* In2O3 with an amorphous structure, In atom (bonded to 5 O; to 6 O without the defect; 3.84 Å from the defect) at interstitial H (charge +1; as a hydroxyl; nearest metals In at 2.4 Å, In at 2.4 Å, In at 2.5 Å, In at 2.7 Å and In at 3.5 Å): r2SCAN meta-GGA (remark: such values missed their lab check, which had only other elements; a learned potential made the glass; the structure isn't a minimum in HSE06) ¹¹⁵In nuclear quadrupole coupling constant (C_Q) 162 MHz, quadrupolar asymmetry 0.76
* amorphous mixed oxide of indium, gallium and zinc in the atomic proportions 4:1:1, In atom (bonded to 6 O; 2.46 Å from the defect) at interstitial H (charge -1; as a hydroxyl; nearest metals In at 2.5 Å, In at 2.5 Å, Zn at 2.5 Å, In at 2.8 Å and In at 3.0 Å): r2SCAN meta-GGA (remark: such values missed their lab check, which had only other elements; a learned potential made the glass; metals trap two of the electrons, and in HSE06 such forms are almost never as stable as charge +1; includes a lasting rearrangement of the glass; the sign means little, as η is near 1) ¹¹⁵In nuclear quadrupole coupling constant (C_Q) -179 MHz, quadrupolar asymmetry 0.93
* amorphous In-Ga mixed oxide with a molar In-to-Ga ratio of 2:1, In atom (bonded to 5 O; 2.93 Å from the defect) at an O vacancy holding two H (charge +2; as one H on metal and a hydroxyl; the missing O was bonded to 1 In and 2 Ga; nearest metals Ga at 2.0 Å, Ga at 2.1 Å, In at 2.4 Å, In at 3.0 Å and Ga at 3.7 Å): LAK on r2SCAN geometries (remark: such values missed their lab check, which had only other elements; a learned potential made the glass) ¹¹⁵In nuclear quadrupole coupling constant (C_Q) 162 MHz
* amorphous In-Zn mixed oxide with a molar In-to-Zn ratio of 5:1, In atom (bonded to 6 O at 2.06 to 2.46 Å), defect-free, quenched sample 3: r2SCAN with semicore states (remark: such values missed their lab check, which had only other elements; a learned potential made the glass) ¹¹⁵In nuclear quadrupole coupling constant (C_Q) 315 MHz